Simulation summary

Crystal  Functional  Remark  ΔE_elec of reaction [eV]  Gibbs reaction energy at 200 °C, all gases at 1 bar each [eV]  Gibbs reaction energy at 300 °C, all gases at 1 bar each [eV]  Gibbs reaction energy at 400 °C, all gases at 1 bar each [eV]
reaction Rh(C2H4)2Cp(g) + 1/4 CH3OH(g) → Rh(s) + 2 C2H4(g) + 5/2 C2H2(g) + 1/4 CO(g) + 1/2 H2(g)  optB88-vdW//rev-vdW-DF2  this method missed its lab check, putting depositions too far uphill  5.72  2.26  1.63  1.00